Calculated properties

| compound | symmetry | system | functional | remark | result |
|---|---|---|---|---|---|
| trigonal ordered Hg0.25Zn0.75S | P3m1, #156 | biaxially strained by -1.5% in the (0001) plane | PBE | without LO-TO splitting | highest-frequency Γ mode without LO–TO splitting 327 cm⁻¹ |
| orthorhombic FeGeSi | Cmmm, #65 | biaxially strained by -3% in the (001) plane | PET-OMat-S (machine-learned potential) | - | E_strain 26.87 meV atom⁻¹; half-trace of the in-plane stress tensor (compression negative) -11.20 GPa |
| rhombohedral ordered In0.6Ga0.4N | R-3m, #166 | same cell size and shape as Sc3Ga2N5 | PBE | - | computed Eg^dir 1.017 eV |
| rhombohedral Li2TaNbO6 | R3, #146 | [0001] axis strained uniaxially by +3% | PBE | - | unit cell dimension a 5.150 Å; c-axis lattice parameter 14.38 Å; theoretical density 5.787 g/cm^3; ⟨dNN⟩ 1.937 Å; min. O–1NN distance 1.895 Å; maximum first-shell bond length around oxygen 2.320 Å |